Simulation summary

NO adsorbed on the amorphous SiO2 surface carrying 4.1 OH per square nanometre, molecular adsorption, coverage 0.69 nm⁻² by r2SCAN+rVV10 (remark: one small patch, and a learned potential made the glass; the surface is metastable, as it has a lower form) => shortest donor-H-to-acceptor distance in O-H···N hydrogen bonds from the surface 2.05 Å, largest N-O bond length change upon adsorption -0.004 Å